Simulation summary

At the HSEsol level, Rb2CuSb [No. 63] shows a volume of 35 Å³/atom.
At the r²SCAN+rVV10 level, LiAgS [Fddd] shows a volume of 17 Å³/atom.